Calculated properties

Crystal; Space group; Theory; Result
SrC2; P-1; PBEsol; lowest optical phonon at the zone centre (negative if imaginary) 204.3 cm⁻¹
Ba2LaCoO6; Fm-3m; r2SCAN; magnetic moment 0.20 μB/atom